First-principles data

tantalum and nitrogen co-doped monoclinic Hf0.5Zr0.5O2 (P21/c) with cation-site and anion-site dopant fractions of 3.12% and 1.56% respectively, relaxed lattice parameters and positions (zero stress), one Zr16Hf15TaO63N SQS, no configurational averaging by HSE06 on r²SCAN+rVV10 geometries (remark: not checked against measurements) => highest occupied energy level vs. that of the polar Pca2_1 polymorph, aligned on the anions -0.07 eV, CBM position referenced to the CBM of the polar Pca21 phase, using anion alignment -0.12 eV
tetragonal (P42/nmc) phase of HfO2 doped with Sb on 18.8% of cation sites, with 4.69% of the O sites vacant for charge compensation, relaxed lattice parameters and positions (zero stress), one Hf26Sb6O61 SQS, no configurational averaging by HSE06 on r²SCAN+rVV10 geometries (remark: not checked against measurements; the tetragonal cell is distorted, and is tetragonal only on average) => highest occupied energy level vs. that of the polar Pca2_1 polymorph, aligned on the anions -0.19 eV, CBM position referenced to the CBM of the polar Pca21 phase, using anion alignment 0.61 eV
antipolar o-Hf0.5Zr0.5O2 (Pbca) with 6.25% Dy cation substitution compensated by 1.56% vacancies on the O sublattice, relaxed lattice parameters and positions (zero stress), one Hf15Zr15Dy2O63 SQS, no configurational averaging by HSE06 on r²SCAN+rVV10 geometries (remark: not checked against measurements; 4f levels left out) => highest occupied energy level vs. that of the polar Pca2_1 polymorph, aligned on the anions -0.09 eV, CBM position referenced to the CBM of the polar Pca21 phase, using anion alignment 0.05 eV
m-phase ZrO2 (P21/c) with a titanium content of 3.12% of all cations, relaxed lattice parameters and positions (zero stress), one Zr31TiO64 SQS, no configurational averaging by HSE06 on r²SCAN+rVV10 geometries (remark: not checked against measurements) => highest occupied energy level vs. that of the polar Pca2_1 polymorph, aligned on the anions 0.00 eV, CBM position referenced to the CBM of the polar Pca21 phase, using anion alignment -0.02 eV